Simulation summary

trigonal Pb3S2Se (P31m, trigonal) by r2SCAN => electron band mass 0.29 mₑ
Sc4SSe3Te2, isolated sheet by PBE => electron affinity (EA) 5.00 eV
Mg2CdZnO4 (P4mm), +1.6% uniaxial strain along [110] by PBE0@PBE => calculated energy band gap 2.85 eV
Ca3Pb (Pm-3m), +0.8% uniaxial strain along [001] by PBEsol => calculated density 4.351 g/cm^3, ⟨d_NN⟩ 3.524 angstrom, shortest Pb–neighbor distance in the first coordination shell 3.524 angstrom, first-shell Pb bond distance (max.) 3.541 angstrom, mean ε_trans -0.186 %